HSE06-D3(BJ)//r²SCAN+rVV10 predicts that the reaction O-WF3(OH)2* + H2O → O-WF2(OH)3* + HF (co-reactant's ligand exchange; following O-H* + WF6 → O-WF5* + HF and then O-WF5* + H2O → O-WF4(OH)* + HF and then O-WF4(OH)* + H2O → O-WF3(OH)2* + HF; the grafted W is bonded to one O of the surface) on α-cristobalite SiO2(101) surface with 4.9 single silanol groups/nm² (1.63 nm² cell) (remark: r2SCAN+rVV10 missed its lab check on barriers; a higher saddle may lie on the way) has an activation barrier (from the adsorbed state) of 1.19 eV, a transition-state energy (relative to the separated reactants) of 0.37 eV, a reverse barrier (from the adsorbed products) of 0.54 eV and an overall barrier (largest rise from any state to a later one, desorption included) of 1.20 eV.